Calculated properties

## elementary step CH2CH* → CH2C* + H* on the Al/Cu-terminated η2-CuAl(001) surface, with cell axes ordered b < c < a
harmonic transition-state theory on r²SCAN+rVV10//rev-vdW-DF2 results
remark: the same calculation in rev-vdW-DF2 missed its lab check on barriers
log₁₀ of the forward rate constant k_f (s⁻¹) at 200 °C: 0.3
log₁₀ of the forward rate constant k_f (s⁻¹) at 300 °C: 2.6
log₁₀ of the forward rate constant k_f (s⁻¹) at 400 °C: 4.3
300 °C reverse rate constant per site at unit coverages, log10(k/s⁻¹): 6.7

## rearranged form of bare β-Si3N4(0001), one impact of a neutral 15 eV Ar atom, incident along the normal, on a line that passes 1.78 Å from N 0.8 Å below the top and 0.46 Å from Si 1.9 Å below the top, slab at 0 K, depths below the host's highest atom, negative above it
r²SCAN molecular dynamics results
remark: one trajectory, not a mean
projectile d_NN (t = 1.3 fs): 3.42 Å
projectile d_NN (t = 8.9 fs): 2.88 Å
projectile d_NN (t = 16.7 fs): 2.44 Å
projectile d_NN (t = 24.9 fs): 2.14 Å
projectile d_NN (t = 35.3 fs): 1.74 Å
projectile d_NN (t = 37.8 fs): 1.77 Å

## vacancy on an O site near the interface of nitrided SiO2 with Si(001), within a-SiO2, 2.7 Å beyond interface 1, first shell of 2 Si
HSE06 results
remark: one site in one model
net spin magnetic moment in charge state 0: 0.00 Bohr magnetons
shortest Si-Si distance across the vacancy in charge state 0: 2.35 Å

## restructured fluorinated hexagonal-La2O3(0001) slab with F, after exchanging 1.7 O per nm² for 2 F each, removal of one surface atom as LaF3(g), surface area of 1.20 nm² per cell
rev-vdW-DF2//r²SCAN+rVV10 results
remark: not checked against measurements; an upper bound
lowest-energy removal cost among the sites examined, any ligands taken off the surface: 4.76 eV